Simulation summary

Calculations on LaNaGeS4 [P2_1/m] with r2SCAN meta-GGA yield a net moment of 0.00 μB per atom.